DFT results

crystal	case	functional	remark	mean size of the quadrupole coupling C_Q of ¹¹⁵In (over all) [MHz]	mean size of the quadrupole coupling C_Q of ¹¹⁵In (over the 6 bonded to 5 O) [MHz]	mean size of the quadrupole coupling C_Q of ¹¹⁵In (over the 11 bonded to 6 O) [MHz]
amorphous In-Ga-Zn oxide (In:Ga:Zn = 1:2:1)	18 In atoms, defect-free, quenched sample 7	r²SCAN with semicore states	such values missed their lab check, which had only other elements; a learned potential made the glass	213	224	211